Simulation summary

thortveitite (Sc2Si2O7) (-2% biaxial strain in the (001) plane) was studied in PET-OMAD-S (machine-learned potential), where its E_strained − E_unstrained equals 6.563 meV/atom and its ⟨σ∥⟩ (tension positive) equals -4.710 GPa.

NaZnP (#129) (-3% uniaxial strain along [001]) was studied in PBEsol, where its E_strained − E_unstrained equals 4.295 meV/atom and its uniaxial tensile stress (negative in compression) equals -2.382 GPa.

Within SevenNet-0 (machine-learned potential), ScInAl2O6 (#164) (+2% uniaxial strain along [11-20]) is found to have an E_strained − E_unstrained of 2.439 meV/atom and a uniaxial tensile stress (negative in compression) of 3.551 GPa.

Ga4Te3S (#156) (-2% biaxial strain in the (0001) plane) was studied in PBE+D3(BJ), where its E_strained − E_unstrained equals 6.915 meV/atom and its ⟨σ∥⟩ (tension positive) equals -1.959 GPa.

Within Vashishta (force field), SiO2 (#182) (-1.2% biaxial strain in the (10-10) plane) is found to have an E_strained − E_unstrained of -0.608 meV/atom and a ⟨σ∥⟩ (tension positive) of -0.116 GPa.

CaCdF4 (#123) (-0.8% biaxial strain in the (100) plane) was studied in PET-OMAD-S+D3(BJ) (machine-learned potential), where its E_strained − E_unstrained equals 0.733 meV/atom and its ⟨σ∥⟩ (tension positive) equals -1.158 GPa.

Within PBE, SrY2Si2 (P4mm) (+2% uniaxial strain along [001], other dimensions held) is found to have an E_strained − E_unstrained of 1.172 meV/atom and a uniaxial tensile stress (negative in compression) of 0.652 GPa.

GeSi7C8 (#156) (+0.75% shear strain between [1-100] and [0001]) was studied in GFN1-xTB (tight binding), where its E_strained − E_unstrained equals 0.225 meV/atom and its shear stress component equals 0.832 GPa.

GaAlO3 (Cm) (+1% biaxial strain in the (001) plane) was studied in PBEsol, where its E_strained − E_unstrained equals 1.996 meV/atom and its ⟨σ∥⟩ (tension positive) equals 3.518 GPa.

TiWO5 (#38) (+2.4% biaxial strain in the (001) plane) was studied in vdW-DF-C09, where its E_strained − E_unstrained equals 24.59 meV/atom and its ⟨σ∥⟩ (tension positive) equals 12.14 GPa.

Within PET-OMAD-S (machine-learned potential), ZrNb2V3N6 (#156) (+2% uniaxial strain along [0001]) is found to have an E_strained − E_unstrained of 5.843 meV/atom and a uniaxial tensile stress (negative in compression) of 9.872 GPa.

tetragonal perovskite PbTiO3 (-3% uniaxial strain along [100]) was studied in PBE, where its E_strained − E_unstrained equals 4.743 meV/atom and its uniaxial tensile stress (negative in compression) equals -3.502 GPa.

Hg5Se4Te (#119) (-3% uniaxial strain along [001]) was studied in PBEsol, where its E_strained − E_unstrained equals 1.704 meV/atom and its uniaxial tensile stress (negative in compression) equals -0.583 GPa.

Within PBE+D3(BJ), Al2SeS (#187) (+1.6% biaxial strain in the (0001) plane) is found to have an E_strained − E_unstrained of 4.059 meV/atom and a ⟨σ∥⟩ (tension positive) of 1.881 GPa.

Within MEAM (force field), gamma′-Ni3Al (+2.4% uniaxial strain along [001], other dimensions held) is found to have an E_strained − E_unstrained of 5.079 meV/atom and a uniaxial tensile stress (negative in compression) of 5.825 GPa.

Fe3NiB2 (#42) (+1% biaxial strain in the (001) plane) was studied in PET-OMat-S (machine-learned potential), where its E_strained − E_unstrained equals 2.276 meV/atom and its ⟨σ∥⟩ (tension positive) equals 4.001 GPa.

Li3Fe3PdO8 (#166) (+1.6% biaxial strain in the (0001) plane, other dimensions held) was studied in MACE-MPA-0 (machine-learned potential), where its E_strained − E_unstrained equals 5.493 meV/atom and its ⟨σ∥⟩ (tension positive) equals 5.141 GPa.

Cu2InAlO4 (C2/m) (+4.5% shear strain between [001] and [010]) was studied in PBEsol, where its E_strained − E_unstrained equals 5.549 meV/atom and its shear stress component equals 3.341 GPa.

Within LDA, ZrTiO4 (Cm) (-0.8% uniaxial strain along [010]) is found to have an E_strained − E_unstrained of 0.451 meV/atom and a uniaxial tensile stress (negative in compression) of -1.407 GPa.

InSc2AlN4 (P-4m2) (+1.5% biaxial strain in the (001) plane, other dimensions held) was studied in r²SCAN, where its E_strained − E_unstrained equals 6.184 meV/atom and its ⟨σ∥⟩ (tension positive) equals 4.842 GPa.

Pb2HfTiO6 (Pmm2) (+1.5% uniaxial strain along [010]) was studied in PBE, where its E_strained − E_unstrained equals 1.613 meV/atom and its uniaxial tensile stress (negative in compression) equals 2.571 GPa.

Within rigid-ion Morse (force field), eskolaite (Cr2O3) (-2% biaxial strain in the (0001) plane) is found to have an E_strained − E_unstrained of 10.26 meV/atom and a ⟨σ∥⟩ (tension positive) of -8.517 GPa.

RbNaH2O2 (#6) (-3% uniaxial strain along [001]) was studied in PBEsol, where its E_strained − E_unstrained equals 1.760 meV/atom and its uniaxial tensile stress (negative in compression) equals -1.034 GPa.

Within MACE-MPA-0 (machine-learned potential), In3Te2S (#164) (+0.75% biaxial strain in the (0001) plane) is found to have an E_strained − E_unstrained of 0.583 meV/atom and a ⟨σ∥⟩ (tension positive) of 0.441 GPa.